DFT results

- YCu2Sn (Fm-3m): DFT-r2SCAN heat of formation -0.4 eV atom⁻¹
- BeZn2CdS4 (#111): DFT-PBEsol heat of formation -0.8 eV atom⁻¹
- ScCu4Al (F-43m): r2SCAN+rVV10 heat of formation -0.3 eV atom⁻¹
- Sr3PN (#8): PET-OMat-S (machine-learned potential) heat of formation -0.7 eV atom⁻¹
- L12 TiNi3 (#221): RPA@r2SCAN heat of formation -0.4 eV atom⁻¹; vs measured: TiNi3 (P63/mmc): formation enthalpy = -140.16 kJ/mol (298 K)
- Pb3S2Se (#15): rev-vdW-DF2 heat of formation -0.7 eV atom⁻¹
- CaRhAl5 (#123): DFT-HSE06 heat of formation -0.5 eV atom⁻¹
- La3YGePTe2 (#6): DFT-r2SCAN heat of formation -1.7 eV atom⁻¹
- ordered AlP0.25As0.25Sb0.5 (#121): DFT (LDA) heat of formation -0.3 eV atom⁻¹
- Fr2CsScF6 (#87): DFT-r2SCAN heat of formation -3.5 eV atom⁻¹
- Rb4TeHI (I4mm): PBEsol+D3(BJ) heat of formation -1.0 eV atom⁻¹
- RbTlIn2Se2 (#2): SOGGA heat of formation -0.5 eV atom⁻¹
- Ga2AlP2Sb (#119): DFT-PBEsol heat of formation -0.3 eV atom⁻¹
- V2WSi6 (#21): r2SCAN+SOC heat of formation -0.4 eV atom⁻¹
- ordered Lu2Si1.5Ge0.5O7 (#6): MACE-MPA-0 (machine-learned potential) heat of formation -3.3 eV atom⁻¹
- TaTiCo4Al4 (#65): DFT-PBEsol heat of formation -0.3 eV atom⁻¹
- Fe2NiRu5 (I4/mmm): RPA@PBEsol (remark: doubtful: it includes the strain energy of another functional's geometry) heat of formation 0.2 eV atom⁻¹
- Sr2CdCu (R3m): rSCAN (remark: doubtful: it includes the strain energy of another functional's geometry) heat of formation -0.1 eV atom⁻¹
- GaAl2As3 (#71): DFT-r2SCAN heat of formation -0.2 eV atom⁻¹
- Rh3Al (Pm-3m): MS0 heat of formation -0.5 eV atom⁻¹
- NbIrRhPt (#47): vdW-DF3-opt2 heat of formation -0.6 eV atom⁻¹
- TaNb5As2P4 (Imm2): DFT-r2SCAN heat of formation -1.0 eV atom⁻¹
- Ge2BiSbSe5 (#8): optB86b-vdW (remark: doubtful: it includes the strain energy of another functional's geometry) heat of formation -0.2 eV atom⁻¹
- CaZrSb2 (#160): DFT-PBEsol heat of formation -0.8 eV atom⁻¹
- ordered K0.5Na0.5LiSe (#99): DFT-HSE06 heat of formation -1.3 eV atom⁻¹
- Mn2CuSi (#123): optB86b-vdW (remark: doubtful: it includes the strain energy of another functional's geometry) heat of formation -0.1 eV atom⁻¹
- LaYNb4Ru6 (#139): SOGGA heat of formation -0.2 eV atom⁻¹
- CrMoNi8 (P4/m): DFT-PBEsol heat of formation -0.1 eV atom⁻¹
- bismuth fluoride (#63): DFT-r2SCAN heat of formation -2.6 eV atom⁻¹; vs measured: BiF3 (phase not stated): formation enthalpy = -216 kcal/mol (298 K)
- ordered BaMg0.5Cd0.5Ga3 (#21): DFT-HSE06 heat of formation -0.4 eV atom⁻¹
- CsGeSbI6 (#149): r2SCAN+SOC heat of formation -0.8 eV atom⁻¹
- Al2BAs2Sb (#44): r2SCAN-L heat of formation -0.2 eV atom⁻¹